Simulation summary

At the a mean-field microkinetic model on r²SCAN+rVV10//rev-vdW-DF2 (worse than guessing on published processes) level, Mo deposition on an Mo(321) substrate by thermal ALD with sequential exposures to MoO2Br2 and then HCOOH (doses: 10 Pa for 2 s then 100 Pa for 10 s, with 5 s purges) (remark: this model missed its lab check; every site acts as a step edge in the model; saturation is unsure, as dense layers rebuild the surface; no growth of Mo, with solid MoBr2 favoured; that may be false, as this functional puts deposition too far uphill) shows a net GPC (Mo, 100 °C) of 0.00 atoms/nm².